First-principles data

[vdW-DF3-opt2] Mg₂Pt₃Si (R3̄m, no. 166), neutral Mg antisite on the Si site (Mg_Si), supercell size: 24 atoms: electronic DOS in a window of about ±0.4 eV centered on the Fermi energy = 0.240 states/eV per atom
[DFT-PBEsol] FePd₈ (I4/mmm, no. 139) (remark: without LO-TO splitting): ω_max(Γ) = 220 1/cm
[DFT-PBEsol] CaTe₃Y₂ (010) surface (Immm, no. 71), 12.2 Å thick layer: surface energy γ = 0.4 J m-2
[HSE12s] Hf4ZnGeC2 (P-6m2), Sc substituting for Hf (site 2 of 2), 1 in 16: electronic DOS in a window of about ±0.4 eV centered on the Fermi energy = 0.331 states/eV per atom
[DFT-HSE06] Ag₅In₄ (P1̄, no. 2), neutral Ag vacancy (V_Ag) (next to 6 Ag and 6 In), supercell size: 36 atoms: electronic DOS in a window of about ±0.4 eV centered on the Fermi energy = 0.298 states/eV per atom
[DFT-r2SCAN] Mg2Cd2HgTe5 (C2), neutral Te vacancy (next to 1 Cd, 1 Hg and 2 Mg), 30-atom cell, from the pure elements: E_form = 2.3 eV
[TM] Al₃Ir (P6₃/mmc, no. 194), Mo dopant on an Ir site (Mo_Ir), x_Mo = 25%: electronic DOS in a window of about ±0.4 eV centered on the Fermi energy = 0.272 states/eV per atom
[DFT-PBEsol] AcHO₂ (010) surface (P2₁/m, no. 11), 12.2 Å thick layer: computed band gap = 2.7 eV
[DFT-r2SCAN] Pb₇S₆Se (R3̄, no. 148), neutral S vacancy (V_S), supercell size: 28 atoms: computed widest gap in the density of states around EF = 0.475 eV, computed E_gap (HOMO-LUMO) = 0.475 eV
[HSE12] AtPZn₂ (110) surface (I4̄2d, no. 122), 6.3 Å thick layer: ionization potential (IP) = 6.7 eV
[MS1] AlCo₂Mo (P4/mmm, no. 123): electronic DOS in a window of about ±0.2 eV centered on the Fermi energy = 0.320 states/eV per atom, mean magnitude of the group velocity on the Fermi surface = 5.681 10⁵ m/s
[DFT-HSE06] ClFHNa₃ (C2/m, no. 12) (remark: doubtful: the cell and its end members may not have kept one structure): energy relative to the composition-weighted average of Na₃HF₂ and Na₃HCl₂ in their P3̄m1 forms = 52.86 meV per atom